{"compound": "Al(Me-amd)I2 adsorbed on Al-terminated NiAl(100)", "system": "Me-amd: N,N'-dimethylacetamidinate", "method": "detailed balance with unit sticking on RPBE//rev-vdW-DF2", "remark": "the same calculation in rev-vdW-DF2 missed its lab check on binding energies; a bond is so stretched that an adsorbate may be little more than its pieces", "log10 of the desorption rate constant in s⁻¹ at 200 °C": 6.4, "log10 of the desorption rate constant in s⁻¹ at 300 °C": 9.0, "log10 of the desorption rate constant in s⁻¹ at 400 °C": 10.8}
{"compound": "orthorhombic ordered Mg₀.₅Zn₀.₅O", "space_group": "Pmc2₁", "system": "Nb(Zn) defect, an ordered alloy, with the pure elements as reservoirs", "method": "HSE06 hybrid DFT", "remark": "a hybrid suits this metal reservoir poorly; not checked against measurements", "formation energy with the Fermi level at midgap [eV]": -2.29, "equilibrium charge state for a mid-gap Fermi level [e]": 3, "defect formation energy ΔHD,q (q = +3, EF = EV) [eV]": -8.09, "defect formation energy ΔHD,q (q = +2, EF = EV) [eV]": -5.86, "defect formation energy ΔHD,q (q = +1, EF = EV) [eV]": -2.54}
{"compound": "bare θ-TaN(0001), ending in Ta", "system": "surface Ta atom (bonded to 3 N, and to Cl of the adsorbate; level with the adsorbate-free surface's top heavy atom; one of 5 alike) beside reacted HfCl4 (split into Cl2Hf (on Ta) and 2 × Cl (on Ta)), coverage 1.12 per nm²", "method": "RPBE ΔSCF on r2SCAN+rVV10 geometries", "remark": "its lab check passed, but had no case like this; the surface is metastable, as it has a lower form; other products may be lower", "Ta 4f7/2 core-level shift with respect to the substrate line [eV]": -0.65}
{"compound": "Al(N(CH3)2)3 adsorbed on Al-terminated Ni2Al3(10-11)", "method": "optB88-vdW//rev-vdW-DF2", "remark": "the same calculation in rev-vdW-DF2 missed its lab check on binding energies", "free energy of adsorption with harmonic vibrational contributions at 200 °C and 10 Pa [eV]": -1.76, "free energy of adsorption with harmonic vibrational contributions at 300 °C and 10 Pa [eV]": -1.45, "free energy of adsorption with harmonic vibrational contributions at 400 °C and 10 Pa [eV]": -1.15}
{"compound": "O vacancy with extra F near the In-terminated InP(001)/Al₂O₃ interface", "system": "0.1 Å into the amorphous Al2O3 from interface 1, the upper cation-terminated (001) face of InP against Al2O3", "method": "TASK", "remark": "one site in one model; shallow levels aren't counted; includes a wider rearrangement of the stack", "stable charge state at the VBM of InP [e]": 1, "q (EF at InP CBM) [e]": 0.00}
{"compound": "Nb_i in amorphous Ni₅₅W₄₅", "system": "relaxed from the largest voids, mean over sites", "method": "RPBE on r2SCAN geometries", "remark": "not checked against measurements; a learned potential made the glass", "solution energy relative to bulk Nb [eV]": 0.02}
{"compound": "bare (10-10) face of AlN", "system": "surface Al atom (bonded to 3 N, and to N of the adsorbate; level with the adsorbate-free surface's top heavy atom; Al-N 1.85 to 1.97 Å, Al-adsorbate N 1.95 Å) beside reacted Ta(NMe2)5 (split into C8H24N4Ta (on Al and N) and C2H6N (on Al)), coverage 0.59 per nm²", "method": "r2SCAN ΔSCF on r2SCAN+rVV10 geometries", "remark": "its lab check passed, but had no case like this; its calibration, in a metal, may not carry over; other products may be lower", "Al 2p3/2 core-level binding energy (CLBE, from the surface's pre-adsorption vacuum level, aligned to one measured peak) [eV]": 78.59}
{"compound": "oxygen interstitial (O_i) in the vicinity of the interface between HfO₂/SiO₂ and Si₀.₅Ge₀.₅(001) coherently strained to silicon", "system": "6.7 Å into the Si0.5Ge0.5 from interface 1, the upper (001) face of Si0.5Ge0.5 against SiO2, bonded to 2 Si at charge 0", "method": "TASK", "remark": "one site in one model; shallow levels aren't counted", "defect charge q stable over the whole Si₀.₅Ge₀.₅ bandgap [e]": 0.00}
{"compound": "diamond cubic Si", "space_group": "Fd-3m", "system": "Al on Si's site next to In on Si's site, net spin 0 μB at charge 0 and 1 μB at charge -1", "method": "DD-r2SCAN", "remark": "such values missed their lab check", "vertical optical emission energy, conduction band to defect, charge 0 before capture [eV]": 0.37, "Franck-Condon photoionization energy for electron release from charge -1 [eV]": 0.76, "vertical PL energy, valence band hole captured by the defect at q = -1 [eV]": 0.39, "vertical excitation energy from the VBM to the defect level, initial charge state 0 [eV]": 0.78}
{"compound": "Cl/Si₀.₅Ge₀.₅(100)-(2×1) at a coverage of one Cl on each dimer atom", "system": "etch step (*Si)GeCl3 → *SiCl + GeCl2(g) (GeCl2 leaving; once the site has reacted with 2 HCl), at the Ge that starts bonded to Cl at 2.15, Cl at 2.15, Cl at 2.15 and Si at 2.43 Å, whose 2.15 Å bond breaks, whose 2.43 Å bond breaks, 1.22 nm² cell", "method": "r2SCAN+rVV10", "remark": "includes the strain of a crowded layer; one random arrangement of the alloy", "Si-Cl distance at the transition state (a bond that the reaction forms) [Å]": 2.24, "germanium–chlorine separation in the transition state for the bond that breaks [Å]": 2.69, "germanium–silicon separation in the transition state for the bond that breaks [Å]": 2.65}
{"compound": "Ag solute at the Ru(0001)∥bcc-Ta(110) CSL interface", "system": "one solute atom per 0.76 nm², matched at 6:5 surface cells, rotated by 19.5°, Ta strained by 0.2% and -1.8%", "method": "r2SCAN meta-GGA", "remark": "not checked against measurements; an idealized interface, with no sites tried inside the Ta", "impurity segregation energy from substitutional solution in bulk ruthenium, energetically most favourable site (negative if bound) [eV]": -0.63}
{"compound": "monoclinic HfO₂", "system": "(Nᵢ + Nb(Hf)) complex, charge +1, spin 1/2, about C1 symmetry, nucleus: O with 1 Nb at 1.98 Å and 2 Hf at 2.10 to 2.14 Å, 2.9 Å from the atom with the most spin", "method": "r2SCAN on HSE06 geometries", "remark": "this charge is never the stable one; the sign means little, as η is near 1", "nuclear quadrupole coupling constant of ¹⁷O [MHz]": -2.14}